Computed values

compound & space group & system & method & ¹¹B nuclear quadrupole coupling eQV_zz/h [MHz] & Voronoi spin population of the atom [electrons] \\
\hline
h-BN & P63/mmc & B on N's site next to a vacancy of N, at the measured lattice, charge 0, spin 1/2, about Cs symmetry, nucleus: B with 2 N at 1.39 to 1.40 Å, 2.71 Å from the atom with the most spin & r2SCAN on HSE06 geometries & -4.51 & -0.007 \\